DFT results

compound & space group & system & theory & result \\
\hline
Sn$_{3}$GeS$_{4}$ & R3 & - & r2SCAN+rVV10 & bulk modulus 27 GPa \\
SbS2F6 & P-1 & - & r2SCAN+rVV10 & volume 14.8 Å³ per atom \\
AgFeO(SeO$_{3}$) & Pbca & - & r2SCAN+U+rVV10 & largest atomic moment 3.88 μB; magnetisation 0.00 T; lead of parallel spins over the best other order -151 meV per magnetic atom \\
InZrSbO6 & P21/c & - & r2SCAN+rVV10 & density 6.44 g/cm³; energy above competing phases 38 meV/atom; cohesive energy 5.59 eV/atom \\
Mn3Fe & P4/mmm & (102) surface & DFT-r2SCAN & surface energy 2.12 J/m² \\
NaTlRhMo$_{2}$O$_{3}$(PO$_{4}$)$_{3}$ & P1 & - & r2SCAN+U & theoretical band gap 0.86 eV \\
Ti$_{4}$MoNi$_{3}$ & Cmcm & - & DFT-r2SCAN & shear modulus 34.9 GPa; Young's modulus 98 GPa \\
ScNi4Be8 & I4/mmm & - & a learned potential, on a structure that the potential relaxed and DFT didn't & volume by a learned potential, on a structure that it relaxed and DFT didn't 10.05 Å³ per atom; formation energy by a learned potential, on a structure that it relaxed and DFT didn't -0.243 eV per atom; energy above rivals by a learned potential, on a structure that it relaxed and DFT didn't 129 meV per atom \\
VZn2 & P6/mmm & (11-22) surface & r2SCAN+D4 & surface energy 1.81 J/m² \\
Y$_{2}$CuO$_{4}$ & I4/mmm & - & DFT-r2SCAN & volume 12.3 Å³ per atom \\
Hg1 S4 Sc2 & Fd$\bar{3}$m & - & DFT-r2SCAN & shear modulus 26 GPa; Young's modulus 69 GPa \\
In7Si & R-3m & - & DFT-r2SCAN & net moment 0.00 μB per atom \\
CaGeTe2 & Pm & - & the RPA on a reaction (on r2SCAN's orbitals) & energy to give off solid Te by the RPA -0.15 eV per Te atom \\
AlVO$_{2}$(BO$_{3}$) & Pmma & - & r2SCAN+U & theoretical least direct gap 1.09 eV \\
LiFe$_{3}$Pt$_{2}$O$_{9}$(10-14) surface & P6$_{3}$/mcm & - & r2SCAN+U & surface energy 1.48 J/m² \\
SrCrTiO$_{6}$ & P-1 & - & DFT-r2SCAN & density 3.83 g/cm³; energy above competing phases 99 meV/atom; cohesive energy 5.71 eV/atom \\